Computed values

crystal & symmetry & case & method & remark & E_m (H_i, 3D, HSE06) [eV] \\
\hline
Li3 O4 V1 & P-43m & ion: H, by: interstitial, directions: 3 & a search for hops corrected in HSE06 (with a learned potential, which alone relaxed some or all structures) & - & 0.19 \\
Ge1 O2 & Ia-3d & ion: H, by: interstitial, directions: 3 & a search for hops corrected in HSE06 (with a learned potential, which alone relaxed some or all structures) & - & 0.22 \\
In2 O4 Sr1 & Fd-3m & ion: H, by: interstitial, directions: 3 & a search for hops corrected in HSE06 (with a learned potential, which alone relaxed some or all structures) & here with no correction for the supercell's size & 0.55 \\
Ga1 Li1 O2 & I-42d & ion: H, by: interstitial, directions: 3 & HSE06 (on a learned potential's structures, which DFT didn't relax again where its forces were small, with any size correction from that potential's own relaxations, and in HSE06's lattice) & - & 0.35 \\